1. ordered Cu₂Zn₀.₅Cd₀.₅SnS₄ (space group C2): r²SCAN0 (remark: doubtful: it includes the strain energy of another functional's geometry) energy of mixing from Cu2ZnSnS4 and Cu2CdSnS4 in the I-4 structure 3.985 meV/atom